[ωB97M-V/SMD//B3LYP-D4] aqueous Sn-O scission with HBr as the etching species (Sn(OH)3-OSn(OH)3 cluster for SnO2), 3 additional explicit water molecules, 1 M preassociated etchant, incoming ligand binds to the metal first (remark: this method missed its lab check; the change with temperature is unreliable; the metal has fewer neighbors than in many solids, so may react far more easily than its film; the metal may hold too few waters; ωB97M-V's barriers on metals are below measured ones; forms with a further bridge, which can be much lower, were left out): activation free energy at 80 °C (largest rise from the reactants or any earlier minimum) = 50.4 kJ mol⁻¹, log10 of the per-bond transition state theory rate in s⁻¹ at 80 °C with 1 M preformed etchant complex = 5.4
[ωB97X-D3(BJ)] the transition state of the gas-phase oxidative addition RhCp + CH3CH2I → Rh(C2H5)CpI, triplet path: imaginary frequency magnitude = 237 cm⁻¹, rhodium–hydrogen interatomic distance for the additional bond joining the reactants = 1.94 Å, Rh-H Mayer bond order (extra bond between the reactants) = 0.14, net Hirshfeld charge on the first reactant moiety = -0.05 e, integrated spin density on the atoms of reactant 1 = 1.65
[r2SCAN+rVV10] O-covered Ir(111) (0.25 ML, fcc sites, 2×2), surface O atom (bonded to Ir, and to C of the adsorbate; 0.8 Å above the adsorbate-free surface's top heavy atom) beside reacted acetic acid (split into C2H3O (on Ir and O) and OH (on Ir)), areal coverage of 0.98 per square nanometer (remark: other products may be lower): O-Ir bond distance = 2.07 Å, O–C bond length to the adsorbate = 1.27 Å
[rev-vdW-DF2] a parallel bilayer of H-MoTe2 sliding from AbA BcB to AbA CaC stacking, at -4% biaxial strain, sites lettered from the bottom, anions in capitals (remark: not checked against measurements; sensitive to the choice of valence shells): interlayer binding energy = 23.26 meV/Å^2, energy barrier for interlayer sliding = 17.98 meV per unit cell, lateral sliding barrier divided by the in-plane cell area = 1.815 meV/Å^2, maximum lateral force per unit area during interlayer sliding = 470 MPa
[CCSD(T)//ωB97X-D3(BJ)] gas-phase ion-pair formation e⁻ + TiMeF3 → TiMeF2⁺ + F⁻ + e⁻ (remark: not checked against measurements): 0 K thermochemical threshold energy = 11.13 eV
[r2SCAN ΔSCF] amorphous Ga2O3, O atom (neighbours Ga at 1.90 Å (which has 4 O), Ga at 1.91 Å (4 O), Ga at 1.96 Å (5 O); 2.48 Å from the defect) at an O vacancy (charge +2; the missing O was bonded to 3 Ga; nearest metals Ga at 2.3 Å, Ga at 2.4 Å, Ga at 2.7 Å, Ga at 3.0 Å and Ga at 3.3 Å) (remark: not checked against measurements; a learned potential made the glass; without the cell's charged background, about 0.2 eV higher per unit of positive charge): ΔE_B(O 1s) with respect to the pristine-film O average = 0.53 eV
[LAK on r2SCAN geometries] InAs (F-43m) with C replacing 3.12% of the As atoms (5.6×10²⁰ cm⁻³), ordered doping with neutral centers, lattice parameters constrained to undoped r2SCAN+rVV10 values, excluding spin-orbit coupling (remark: not checked against measurements): doped-to-undoped band velocity ratio at the Fermi surface, corrected for supercell band folding = 0.97, Fermi-surface spectral weight of the unfolded band = 97 %, fraction of the band's weight on carbon at the Fermi surface = 1.9 %, host band weight on the substitution site before doping (at the Fermi surface) = 2.3 %
[harmonic transition-state theory on RPBE//rev-vdW-DF2] reaction Ru(chd)(CO)3* → Ru(chd)(CO)2* + CO* on Al-terminated RuAl(100), chd: 1,3-cyclohexadiene (remark: an adsorbed state has a lower form, perhaps behind a barrier; DFT didn't follow the whole path; the reactant is unbound in this method, so this means little): log10 of the forward rate constant in s⁻¹ at 200 °C = 5.5, log10 of the forward rate constant in s⁻¹ at 300 °C = 6.6, log10 of the forward rate constant in s⁻¹ at 400 °C = 7.4
[HSE06 ΔSCF] SiO2/Si(001) interface at a compressive biaxial strain of 1.5%, Si atom (bonded to 1 O at 1.66 Å and 3 Si at 2.34 to 2.38 Å; 0.8 Å into the Si from the interface) in a stack (remark: atoms' shifts narrowly missed their lab check; one small model of the interface; the frozen core made Si's shifts 12% too large in test molecules): Si 2p BE shift (reference: mean Si⁰ peak position inside the Si layer) = 0.96 eV
[DD-RSH-CAM] zinc-blende GeSi (F-43m), La on Si's site (remark: not converged with the cell's size; less sure for a partly filled d or f shell; a charge may not be stable; this method missed its lab check): (+1/0) donor level above the valence band = 0.41 eV, (+1/0) donor level below the conduction band = 0.59 eV, (0/−1) acceptor level above the valence band = 0.51 eV, (0/−1) acceptor level below the conduction band = 0.50 eV
[r2SCAN+rVV10] polar orthorhombic ZrO2 (No. 29) with Sr on 6.25% of cation sites, filling adjacent cation planes perpendicular to the b axis one after another, and compensating vacancies on 3.12% of O sites, fully relaxed Zr30Sr2O62 supercell: volume per cation = 34.40 Å³, average polar distortion amplitude per anion, measured from the fluorite positions = 0.274 Å
[r2SCAN+rVV10] bare Ru(0001), reaction Ru(EtCp)2 → C14H17Ru* + H* (by C-H scission; Ru(EtCp)2 = bis(ethylcyclopentadienyl)ruthenium) at a full inhibitor layer of CF3COOH (bound by CF3COOH → C2O2F3* + ½ H2; 6.3 per nm²), less one molecule per cell,, 1.57 nm² cell (remark: not checked against measurements; the inhibitors move aside, over an unknown barrier): transition-state energy relative to the separated reactants = 1.01 eV, activation barrier from the adsorbed state = 1.95 eV, transition-state energy difference between the inhibited and uninhibited surfaces (inhibited − uninhibited, each at its best site) = 3.30 eV, ΔE_r for forming the adsorbed products from the non-interacting reactants = 0.16 eV
[r2SCAN+rVV10] t-Hf0.5Zr0.5O2 (space group P42/nmc) co-doped with 6.25% Y and 6.25% Sc on cation sites plus 3.12% compensating V_O per O site, unstressed, disorder represented by a single Hf14Zr14Y2Sc2O62 quasirandom cell (remark: not checked against measurements; the tetragonal cell is distorted, and is tetragonal only on average): average ion-clamped dielectric constant ε_∞ = 4.83
[rev-vdW-DF2//r2SCAN+rVV10] NiAl(110) with a terrace Cl coverage of 1.1 nm⁻², etch step *AlCl + *Cl → AlCl2(g) (the Al is an adatom, and takes Cl from the terrace), A = 0.92 nm² per surface cell (remark: not checked against measurements; a higher saddle may lie on the way; the open-shell product is less sure): overall barrier height with desorption, max(E_j − E_i) for state j after state i = 2.93 eV
[scalar-relativistic Hartree-Fock] free pair of neutral potassium and tantalum atoms, energies in the center-of-mass system, collision at zero impact parameter, lowest state found (remark: not checked against measurements; lacks spin-orbit coupling, which matters here): apsis of the collision at 1 eV = 2.619 Å, apsis of the collision at 3 eV = 2.160 Å, apsis of the collision at 10 eV = 1.748 Å, apsis of the collision at 30 eV = 1.428 Å, apsis of the collision at 100 eV = 1.103 Å
[DFT (PBEsol)] HfBe2 (P6/mmm) (remark: not checked against measurements; the lattice has imaginary phonons at 295 K in one or more functionals): total Fermi surface area, summed over both spins = 33.4 Å⁻², mean Fermi velocity v_F = 5.08 ×10⁵ m/s, DOS at E_F = 0.535 states/(eV atom)
[harmonic transition-state theory on optB88-vdW//rev-vdW-DF2] BBB* → B2* + B* on the Si-terminated NbSi2(10-12) surface (remark: the same calculation in rev-vdW-DF2 missed its lab check on barriers; the saddle has no imaginary mode on a rigid slab; the surface itself rearranges): log10 k_b (s⁻¹ per site, unit coverages) at 300 °C = 8.7
[r2SCAN meta-GGA] amorphous phase of InGaZnO4 (3 K/ps quench), O atom (bonded to 2 In and 3 Zn; to 2 In and 2 Zn without the defect; 2.42 Å from the defect) at an O vacancy (charge +2; the missing O was bonded to 1 In, 1 Ga and 2 Zn; nearest metals Zn at 1.8 Å, Zn at 1.8 Å, Ga at 2.7 Å, In at 3.0 Å and Zn at 3.0 Å) (remark: such values missed their lab check; a learned potential made the glass; includes a lasting rearrangement of the glass): ¹⁷O quadrupole coupling constant (C_Q) = 3.41 MHz, EFG asymmetry parameter η = 0.23
[r2SCAN-D4//ωB97X-D3(BJ)] the gas-phase ion-pair formation e⁻ + TaCl2(OMe) → TaCl2⁻ + OCH3⁺ (rearranged) + e⁻ (remark: not checked against measurements; a ground state's spin is unsure): 0 K thermochemical threshold energy = 11.16 eV
[rev-vdW-DF2] BHBr* → BBr* + H* on Mo(321) (remark: the barrier may be too low, as DFT didn't follow the whole path): transition-state B–H bond length for the bond being broken = 1.84 Å, imaginary frequency of the transition state (magnitude, rigid slab) = 518 cm⁻¹, net Bader charge of the adsorbate at the transition state = -0.94 e, zero-point energy contribution to the forward activation barrier = -0.07 eV
[r2SCAN meta-GGA] O_i in a-In-Ga-Zn-O (In:Ga:Zn = 1:4:1), at a site where it rests at charge 0 as a peroxide ion, with O bonded to Ga at 1.84 Å, Zn at 2.04 Å, and O bonded to In at 2.22 Å, Ga at 2.28 Å (remark: a learned potential made the glass; not checked against measurements, and a related check on crystals missed; a single hole may be bound too weakly; one site in one model; includes a lasting rearrangement of the glass; a lower form of another sort isn't counted; the holes would rather be in the valence band): effective correlation energy U = -0.44 eV
[r2SCAN meta-GGA] a-InGaZnO (In:Ga:Zn = 5:1:6), Zn atom (bonded to 4 O; 3.88 Å from the defect) at interstitial H (charge -1; as a hydroxyl; nearest metals Zn at 2.4 Å, Zn at 2.5 Å, Zn at 2.5 Å, Ga at 2.7 Å and In at 2.8 Å) (remark: not checked against measurements; a learned potential made the glass; it may ionize in a larger cell; metals trap two of the electrons, and in HSE06 such forms are almost never as stable as charge +1; includes a lasting rearrangement of the glass; without the cell's charged background, about 0.2 eV higher per unit of positive charge; with the core hole its sign may differ): Zn 1s binding energy shift in the initial-state approximation, relative to the Zn mean in the pristine film = 0.16 eV, Zn 1s binding energy shift in the initial-state approximation, relative to the same atom without the defect = -0.08 eV
[LC-ωPBE-D3(BJ)/SMD//B3LYP-D4 with no outer waters] [Sr(H2O)9]²⁺ + C2H4NO2⁻ = [Sr(C2H4NO2)(H2O)7]⁺ + 2 H2O (aqueous), ligand, in any protonation state: glycinate (remark: the same calculation in ωB97M-V/SMD missed its lab check; the method's mean absolute error on like measurements is 8.8 log units): log K for binding at 25 °C = 5.4
[ωB97X-D3(BJ)] gaseous Co(tmeda)(HCOO)Cl, tmeda: tetramethylethylenediamine: dipole moment = 6.80 D
[r2SCAN + Landauer transport] Mo(110)/MoO3/Mo(110) heterostructure with bcc Mo and a melt-and-quench MoO3 layer of about 7 Å, lowest-energy of 3 small samples, layers listed bottom to top, close-packed rows parallel (remark: this method missed its lab check on sharp joins of pure metals; a learned potential made the glass; the film has reacted with the leads): RA product = 8.19 fΩ m², R̄ = 90.5 %, Landauer conductance per unit area = 0.1104 ×10¹⁵ S/m²
[TASK on r2SCAN geometries] W-doped InGaZnO4 (R3m, 11.1% of Ga sites substituted, 1.4×10²¹ cm⁻³), ordered uncharged dopants of point symmetry m, crystal with separate gallium and zinc layers, r2SCAN-optimized lattice of the undoped material, spin-orbit effects ignored (remark: not checked against measurements; another form is close in energy, and other methods may prefer it): theoretical mean energy of the majority-spin in-gap impurity band above the valence band maximum = 2.48 eV, theoretical lowest energy of the dopant-induced majority-spin band in the gap, referenced to the top of the valence band = 2.46 eV, theoretical upper edge of the majority-spin impurity band in the gap, measured from the valence band maximum = 2.49 eV, proportion of majority-spin in-gap impurity band states occupied by electrons = 100 %, in-gap IB weight on W (majority spin, ↑) = 71 %, weight on the first coordination shell of W of the majority-spin impurity band (IB) within the bandgap = 20 %
[r2SCAN+rVV10] hydrogenated amorphous silicon carbon nitride (SiCN:H) with 39 at.% H (model composition Si36N22C28H54), reaction Si-C + H2 → Si-H + H-C of one molecule with one Si-C bond, for one 1.85 Å bond taken as typical, with C (coordinated to 1 H and 3 Si, at 106°, 110° and 116° to the bond) displaced from the attacked Si (coordinated to 1 H, 1 N and 2 C) (remark: the glass is a bond-switching model): zero-point vibrational energy correction for the pre-reactive complex with respect to the separated molecule and glass = 0.06 eV, ZPE-corrected minus uncorrected reaction energy (both measured from the free gas and the empty glass) = 0.26 eV
[rev-vdW-DF2] solid Bi(OtBu)3, molecular crystal structure, sp. gr. P63, primitive cell containing 6 f.u. (remark: this method missed its lab check on differences between like compounds; probably too high, as the crystal has no thermal expansion or disorder): sublimation entropy ΔS_sub at 298 K and 1 bar = 244 J/(mol K)
[r2SCAN meta-GGA] hcp Ru(0001) / 3 atomic planes of N-terminated rock-salt TiN(111) / CsCl-type RuAl(110) junction, bottom/middle/top, surface cell ratio 12:10:6, ε_max = 3.8%, in-plane rotation of close-packed rows between adjacent crystals 27° (lower interface), 21° (upper interface) (remark: an idealized interface): d_interlayer (TiN/top RuAl) = 1.61 Å, min. N-Al interatomic distance, TiN/RuAl (top interface) = 1.88 Å, min. N-Ru interatomic distance, TiN/RuAl (top interface) = 1.95 Å, min. Ti-Al interatomic distance, TiN/RuAl (top interface) = 2.87 Å, min. Ti-Ru interatomic distance, TiN/RuAl (top interface) = 2.65 Å
[HSE06 on r2SCAN geometries] amorphous In-Ga-Zn oxide (In:Ga:Zn = 5:1:3), Zn atom (bonded to 4 O; to 5 O without the defect; 2.21 Å from the defect) at an O vacancy holding one H (charge +1; as H on metal; the missing O was bonded to 2 In and 1 Zn; nearest metals In at 2.1 Å, In at 2.1 Å, Zn at 2.2 Å, In at 3.2 Å and Zn at 3.2 Å) (remark: such values missed their lab check; a learned potential made the glass): nuclear quadrupole coupling constant C_Q of ⁶⁷Zn = -27.2 MHz
[a collision-limit estimate on ωB97M(2)//PBE0-D3(BJ) with Lindemann falloff] the gas-phase reaction MoO2F2 → MoOF2 + O (remark: not checked against measurements): log10(k_max / s⁻¹) at 300 °C in 100 Pa N2, with k_max an upper bound on the rate constant = -40.2
[PBEsol ΔSCF on r2SCAN+rVV10 geometries] (101)-oriented α-cristobalite SiO2 with a single-silanol surface concentration of 4.9 × 10¹⁴ cm⁻², Co atom (in a molecule with no bond to the surface; bonded to 7 C) of intact adsorbed CoCp(CO)2, areal coverage of 0.61 per square nanometer (remark: not checked against measurements; less sure for a transition metal in a compound): core-level Co 2p3/2 binding-energy shift (relative to Co bonded to 7 C in gaseous CoCp(CO)2) = 0.36 eV